DFT results

Q: What does PBEsol give for Na4AgCl5 in R-3m, no. 166?
A: The calculated band gap is 2.9 eV.